* C2F4 (tetrafluoroethylene) in P2_1/c, at a pressure of 6 GPa: HSE06+D3 longest distance from C to its first shell of neighbours 1.313 Å, change in volume -22.33 %
* Si5GeC4 in Imm2, +1% uniaxial strain along [100]: DFT (r2SCAN) longest distance from C to its first shell of neighbours 1.950 Å, mean transverse strain -0.160 %
* C10H16N2O8Pd in P1: rVV10 longest distance from C to its first shell of neighbours 1.504 Å
* LaCrC2 in Amm2, at a pressure of 2 GPa: DFT-PBEsol longest distance from C to its first shell of neighbours 1.440 Å, change in volume -1.406 %
* Al4CO4 (aluminum tetraoxycarbide) in Cmc2_1, [100] axis strained uniaxially by +1%: hybrid DFT (HSE06) longest distance from C to its first shell of neighbours 1.958 Å, mean transverse strain -0.349 %